Calculated properties

Within DFT (r2SCAN), RuTi2O6 (space group P312) is found to have a formation energy of -2.55 eV/atom.

Co$_{2}$AgCu$_{2}$In (space group P3m1, no. 156) was studied in DFT (r2SCAN) (remark: doubtful: it includes the strain energy of another functional's geometry), where its formation energy equals 0.31 eV/atom.

Within DFT (LDA), Sn$_{4}$S$_{2}$Se$_{5}$Te (space group P3m1, no. 156) is found to have a formation energy of -0.33 eV/atom.

ordered Rb0.25K0.75I (space group Cmmm) was studied in vdW-DF3-opt1, where its formation energy equals -1.79 eV/atom.

Within optPBE-vdW, Fe6PtPd (space group Cm) (remark: doubtful: it includes the strain energy of another functional's geometry) is found to have a formation energy of 0.03 eV/atom.

NbPd3Zn2 (space group P4/mmm) was studied in BEEF-vdW, where its formation energy equals -0.46 eV/atom.

IrCuAl$_{2}$ (space group Cmme, no. 67) was studied in hybrid DFT (HSE06), where its formation energy equals -0.80 eV/atom.

Within DFT (r2SCAN), Ru$_{7}$Ga$_{3}$ (space group C2/m, no. 12) (remark: doubtful: it includes the strain energy of another functional's geometry) is found to have a formation energy of -0.02 eV/atom.

Within SevenNet-0 (machine-learned potential), YCo2Zn (space group Pmma) is found to have a formation energy of -0.26 eV/atom.

In8As7Sb (space group R3) was studied in DFT (r2SCAN), where its formation energy equals -0.25 eV/atom.

Within PET-OMat-S (machine-learned potential), MgSc$_{3}$Ni$_{2}$ (space group P4/mmm, no. 123) is found to have a formation energy of -0.36 eV/atom.

Ag5Pd5Sn2 (space group Pmmm) was studied in DFT-PBEsol, where its formation energy equals -0.21 eV/atom.

In5AlP4As2 (space group P3m1) was studied in r2SCAN+SOC, where its formation energy equals -0.42 eV/atom.

Within DFT (LDA), BaPbBr (space group R-3m) (remark: doubtful: it includes the strain energy of another functional's geometry) is found to have a formation energy of -1.47 eV/atom.

Within r2SCAN+rVV10, ZrSn$_{2}$S$_{6}$ (space group P$\bar{3}$1m, no. 162) is found to have a formation energy of -0.93 eV/atom.

Within DFT (r2SCAN), LaCuAg$_{3}$Si$_{2}$ (space group Amm2, no. 38) (remark: doubtful: it includes the strain energy of another functional's geometry) is found to have a formation energy of -0.30 eV/atom.